DFT results

InGaO3 [Cmc21], +1% biaxial strain in the (010) plane | r2SCAN+D3(BJ) | electron band mass 0.23 mₑ